LAK on r²SCAN geometries predicts that a Zn atom (bonded to 4 O; 3.92 Å from the defect) at an O vacancy (charge 0; the missing O was bonded to 2 In and 1 Ga; nearest metals Ga at 1.1 Å, In at 2.0 Å, In at 3.0 Å, Zn at 3.2 Å and In at 3.6 Å) in a-InGaZnO4 model prepared by cooling at 270 K/ps (remark: such values missed their lab check; a learned potential made the glass; includes a lasting rearrangement of the glass) has a quadrupole coupling C_Q of ⁶⁷Zn of -13.0 MHz.

LAK on r²SCAN geometries gives a Zn atom (bonded to 4 O; 3.74 Å from the defect) at interstitial H (charge -1; as H on metal; nearest metals Zn at 1.6 Å, Zn at 1.8 Å, In at 2.2 Å, Zn at 2.6 Å and Zn at 3.4 Å) in amorphous indium zinc oxide with an atomic In:Zn ratio of 1:3 (remark: such values missed their lab check; a learned potential made the glass; usually not the lowest form at this charge; includes a lasting rearrangement of the glass) a quadrupole coupling C_Q of ⁶⁷Zn of 20.5 MHz.

r2SCAN gives a Zn atom (bonded to 4 O; 2.88 Å from the defect) at an O vacancy (charge +2; the missing O was bonded to 2 In and 2 Zn; nearest metals Zn at 1.8 Å, In at 2.3 Å, Zn at 2.9 Å, In at 2.9 Å and Zn at 3.2 Å) in a-InGaZnO (In:Ga:Zn = 2:1:2) (remark: such values missed their lab check; a learned potential made the glass) a quadrupole coupling C_Q of ⁶⁷Zn of -14.1 MHz and a field-gradient asymmetry η of 0.76.

HSE06 on r²SCAN geometries gives a Zn atom (bonded to 4 O at 1.89 to 2.07 Å) in a-InGaZnO (In:Ga:Zn = 5:1:6) (defect-free, melt-quenched sample 2) (remark: such values missed their lab check; a learned potential made the glass) a quadrupole coupling C_Q of ⁶⁷Zn of 34.9 MHz.